Calculated properties

cobalt [Fm-3m, No. 225], Mn_Co, 1/27 substitution / PBEsol / DOS within ~0.4 eV of E_F: 1.196 states/eV per atom / spin polarization around the Fermi energy: -51.32 % / net magnetic moment of the simulation cell (spin only): 44.9 Bohr magnetons / maximum local spin moment: 2.760 Bohr magnetons
PtCu [P4/mmm, No. 123] / RPBE (remark: doubtful) / DOS within ~0.4 eV of E_F: 0.844 states/eV per atom